compound; space group; system; method; remark; Fermi contact term for ⁶⁹Ga [MHz]; anisotropic part (A∥ − a_iso)/2 of the ⁶⁹Ga hyperfine interaction [MHz]
wurtzite gallium mononitride; -; defect pair of a substitutional Cd impurity at the Ga site and a Li interstitial defect, charge +1, spin 1/2, about Cs symmetry, nucleus: Ga with 4 N at 1.94 to 1.95 Å, 3.49 Å from the atom with the most spin; DD-PBE0 on HSE06 geometries; the isotropic part lacks core polarization; -21.5; 0.50
beta-gallium sesquioxide; C2/m, #12; defect pair of a substitutional Li impurity at the Ga site and a substitutional Zn impurity at the Ga site, charge 0, spin 1/2, on the Ga site with 4 O at a mean 1.84 Å and the Ga site with 4 O at a mean 1.84 Å, about C1 symmetry, nucleus: Ga with 6 O at 1.94 to 2.09 Å, 1.98 Å from the atom with the most spin; r2SCAN on HSE06 geometries; "the isotropic part lacks core polarization; in a test radical the isotropic part was over 25% off the all-electron value"; -55.5; 0.42